Simulation summary

We ran r²SCAN on ordered Hf1.5Zr1.5In4 in No. 38 and found that its average distance from Zr to its 10 nearest neighbors is 3.114 Å.